Simulation summary

[r2SCAN] amorphous InGaZnO₄ quenched at 270 K/ps, O atom (bonded to 2 Ga and 1 Zn at 1.84 to 1.91 Å), defect-free quenched configuration #3 (remark: such values missed their lab check; a learned potential made the glass): ¹⁷O quadrupole coupling C_Q (eQV_zz/h) = 4.63 MHz, EFG asymmetry parameter η = 0.16